Q: What does RPBE//rev-vdW-DF2 give for the reaction Ir(MeCp)(cod)* → Ir(cyclo[C(CH2)CHCHCHCH])(cod)* + H* on Ir(211) precovered with 5.5 H per nm² (1.82 nm² cell, cod: 1,5-cyclooctadiene) (remark: the barrier may be far too high, as the path may not begin at the reactant's lowest pose; any barrier to entering the layer is left out)?
A: The transition-state energy relative to the gas-phase reactant is 1.30 eV.

Q: What does DFT-r2SCAN give for the Ge-Ge pair (Ge_Si–Ge_Si) in beta-Si3N4 (net spin 0 μB at charge 0 and 1 μB at charge -1) (remark: one charge is never the lowest (negative U); the pair isn't bound at some charges)?
A: The ΔQ in the one-dimensional configuration coordinate diagram (0/-1) is 2.70 amu^½ Å and the largest shift in atomic position between the relaxed 0 and -1 charge states is 0.26 Å.

Q: What does DD-r2SCAN give for La on Hf's site in HfO2 (Pca21) (net spin 1 μB at charge 0 and 0 μB at charge -1) (remark: the same atoms are lower as another defect)?
A: The (0/−) thermodynamic transition level above the valence band edge is 1.16 eV and the (0/−) thermodynamic transition level below the conduction band edge is 5.72 eV.

Q: What does DFT-HSE06 give for Ir substituting for Bi in Aurivillius-phase strontium bismuth tantalate (Cmc2₁) (remark: spin-orbit coupling matters here, and is left out; less sure for a partly filled d or f shell; the host's gap is unsure)?
A: The (3+/+) thermodynamic transition level above the valence band edge is 1.57 eV, the (3+/+) thermodynamic transition level below the conduction band edge is 2.19 eV, the (+/0) thermodynamic transition level above the valence band edge is 1.84 eV and the (+/0) thermodynamic transition level below the conduction band edge is 1.92 eV.

Q: What does r2SCAN+rVV10 give for the reaction CH3* + H* → CH4(g) (recombinative desorption) at facing atoms of two dimer rows (Si-CH3 and Ge-H) on otherwise H-passivated Si(001)-(2 × 1) surface (2.36 nm² cell) (remark: this method missed its lab check on barriers)?
A: The activation energy is 2.67 eV and the ΔE‡_rev (adsorbed products → TS) is 0.96 eV.

Q: What does PBEsol ΔSCF on r2SCAN+rVV10 geometries give for an F atom (in F5W; bonded to W, and to In of the surface; one of 2 alike) of the adsorbed product of the step O-H* + WF6 → O-WF5* + HF on hydroxylated (111)-oriented slab of bixbyite In2O3 with 3.4 bridged OH groups per nm² (coverage 0.56 per nm²) (remark: not checked against measurements; the product may have lower forms)?
A: The F 1s binding energy shift relative to F bonded to W in gas-phase WF6 is -3.05 eV.

Q: What does r2SCAN-D4//ωB97X-D3(BJ) give for the gas-phase dissociative ionization e⁻ + Mo(vtms)(CO)5 → Mo(vtms)(CO)4 + CO⁺ + 2 e⁻ (vtms: vinyltrimethylsilane) (remark: not checked against measurements; a structure keeps a stray imaginary mode)?
A: The thermochemical reaction threshold ΔE(0 K) is 15.23 eV.

Q: What does TASK on r2SCAN geometries give for InP (F-43m) at 6.25% Pb occupancy of the In site (1.2×10²¹ Pb atoms per cm³) (periodic array of neutral dopants, at the undoped r2SCAN+rVV10 lattice, no spin-orbit coupling) (remark: not checked against measurements; its carriers are neither clearly free nor bound)?
A: The EV(doped) − EV(undoped) with the host cores aligned is -0.008 eV, the band-unfolding weight of the VBM state is 99 %, the Pb share of the VB edge is 1.2 % and the VB edge exchange splitting (minority spin minus majority spin) is 0.059 eV.

Task: estimate the harmonic transition-state theory on r2SCAN+rVV10//rev-vdW-DF2 result for the conversion of surface-bound HCOOH to surface-bound COOH and one H adatom on Rh(111) with acac preadsorbed at an areal density of 1.3 nm⁻² (1.57 nm² cell, acac: acetylacetonate) (remark: the same calculation in rev-vdW-DF2 missed its lab check on clean surfaces' barriers; any barrier to entering the layer is left out; the slab's lower magnetic state isn't used).
Answer: log10 of the reactive sticking probability at 300 °C, assuming no blocking by the layer 0.0

Task: estimate the r2SCAN on r2SCAN+rVV10 geometries result for a surface N atom (bonded to 5 Ti, and to Hf of the adsorbate; 0.2 Å above the adsorbate-free surface's top heavy atom) beside intact adsorbed Hf(NEtMe)4 on bare TiN(100) surface (coverage 0.56 per nm²).
Answer: Bader charge on N in the ground state -1.88 e and Bader charge of N with the core hole (hole charge included) -1.55 e

Q: What does harmonic transition-state theory on RPBE//rev-vdW-DF2 give for H2O* + Br* → HBr* + OH* on Mo(321) (6.3 Br/nm² precoverage) (1.11 nm² cell) (remark: the saddle has no imaginary mode on a rigid slab; the saddle is mainly another motion than the bond's breaking)?
A: The log10 of the forward rate constant in s⁻¹ at 200 °C, per site at unit coverages is 4.9, the log10 of the forward rate constant in s⁻¹ at 300 °C, per site at unit coverages is 6.3, the log10 of the forward rate constant in s⁻¹ at 400 °C, per site at unit coverages is 7.2 and the log10(k_rev/s⁻¹) at 300 °C, per site at unit coverages is 6.9.

Q: What does PBEsol on HSE06 geometries give for a Tc atom occupying an Al lattice site (Tc_Al) in corundum (Al2O3) (charge 0, spin 1, about C1 symmetry, nucleus: Al with 6 O at 1.85 to 1.99 Å, 3.53 Å from the atom with the most spin) (remark: the isotropic part lacks core polarization)?
A: The a_iso(²⁷Al) is 8.67 MHz and the ²⁷Al anisotropic hyperfine constant b (A∥ = a + 2b) is 0.92 MHz.